Fe2CoNi [P2/m] was studied in DFT-PBEsol, where its lattice parameter a equals 4.304 Å, its lattice parameter b equals 2.463 Å, its c-axis length equals 4.318 Å, its calculated density equals 8.845 g/cc, its mean NN distance equals 2.463 Å and its lattice parameter β (conventional cell) equals 109.9 °. Within rev-vdW-DF2, ordered GeS0.25Se0.5Te0.25 [Pm] (biaxial ε∥ = +2%, (001) plane) is found to have a lattice parameter a of 4.565 Å, a lattice parameter b of 3.993 Å, a c-axis length of 10.98 Å, a calculated density of 5.044 g/cc, a mean NN distance of 2.561 Å and a shortest S nearest-neighbour distance of 2.417 Å. PdAu3 [C2/m] (biaxial ε∥ = +0.8%, (100) plane) was studied in DFT-PBE, where its lattice parameter a equals 9.479 Å, its lattice parameter b equals 2.989 Å, its c-axis length equals 9.986 Å, its calculated density equals 16.69 g/cc, its mean NN distance equals 2.858 Å and its shortest Pd nearest-neighbour distance equals 2.856 Å. Within DFT-PBE, HfWSe5 [Pmn21] (under an applied pressure of 2.5 GPa) is found to have a lattice parameter a of 4.861 Å, a lattice parameter b of 5.066 Å, a c-axis length of 16.68 Å, a calculated density of 6.122 g/cc, a mean NN distance of 2.436 Å and an average distance from the Se site to its first coordination shell of 2.519 Å. Within DFT-PBEsol, TaW2 [Fmmm] (+2% [100] uniaxial strain) is found to have a lattice parameter a of 3.248 Å, a lattice parameter b of 4.505 Å, a c-axis length of 13.43 Å, a calculated density of 18.54 g/cc, a mean NN distance of 2.737 Å and a shortest Ta nearest-neighbour distance of 2.777 Å. ordered Ta0.25Nb0.75As0.5P0.5 [Cm] was studied in DFT-PBEsol, where its lattice parameter a equals 11.93 Å, its lattice parameter b equals 3.365 Å, its c-axis length equals 6.785 Å, its calculated density equals 8.540 g/cc, its mean NN distance equals 2.536 Å and its lattice parameter β (conventional cell) equals 106.5 °. BaCd3Se4 [Pm-3m] was studied in DFT-PBE, where its lattice parameter a equals 6.065 Å, its calculated density equals 5.882 g/cc and its mean NN distance equals 3.033 Å. Within DFT-PBEsol, MnVAs2 [P-3m1] is found to have a lattice parameter a of 3.459 Å, a c-axis length of 5.777 Å, a calculated density of 7.096 g/cc and a mean NN distance of 2.448 Å. Y2RuAlO6 [Fm-3m] (under an applied pressure of 20 GPa) was studied in DFT-PBE, where its lattice parameter a equals 7.421 Å, its calculated density equals 6.530 g/cc, its mean NN distance equals 1.968 Å and its average nearest-neighbor distance at the 6-coordinate Ru site equals 1.923 Å. ordered GaTe0.25Se0.5S0.25 [P3m1] (+0.5% [11-20] uniaxial strain) was studied in PBE+D3(BJ), where its lattice parameter a equals 3.818 Å, its c-axis length equals 15.97 Å, its calculated density equals 4.898 g/cc, its mean NN distance equals 2.472 Å, its shortest Ga nearest-neighbour distance equals 2.418 Å and its maximum first-shell Ga–neighbour separation r_max equals 2.613 Å. ordered Si0.5Ge0.375Sn0.125 [Cm] (+0.8% [010] uniaxial strain) was studied in DFT-PBE, where its lattice parameter a equals 13.41 Å, its lattice parameter b equals 4.069 Å, its c-axis length equals 7.000 Å, its calculated density equals 3.966 g/cc, its mean NN distance equals 2.435 Å and its shortest Ge nearest-neighbour distance equals 2.398 Å. Within PBE+D3(BJ), ordered SnS1.5Te0.5 [P3m1] is found to have a lattice parameter a of 3.747 Å, a c-axis length of 24.20 Å, a calculated density of 5.206 g/cc, a mean NN distance of 2.660 Å, a shortest Sn nearest-neighbour distance of 2.600 Å and a maximum first-shell Sn–neighbour separation r_max of 2.927 Å. Y2SiGeO7 [Cm] was studied in DFT-r2SCAN, where its lattice parameter a equals 6.946 Å, its lattice parameter b equals 9.070 Å, its c-axis length equals 4.847 Å, its calculated density equals 4.341 g/cc, its mean NN distance equals 1.780 Å and its lattice parameter β (conventional cell) equals 102.0 °. CdHg6Se2Te5 [R3m] was studied in DFT-PBE, where its lattice parameter a equals 4.631 Å, its c-axis length equals 79.24 Å, its calculated density equals 7.148 g/cc and its mean NN distance equals 2.806 Å. In2GaSb3 [Pm] (+3% [001] uniaxial strain) was studied in DFT-PBE, where its lattice parameter a equals 7.920 Å, its lattice parameter b equals 4.565 Å, its c-axis length equals 11.59 Å, its calculated density equals 5.267 g/cc, its mean NN distance equals 2.789 Å and its shortest In nearest-neighbour distance equals 2.833 Å. V9Ni2P4 [P4/mbm] was studied in DFT-PBE, where its lattice parameter a equals 10.86 Å and its c-axis length equals 3.219 Å.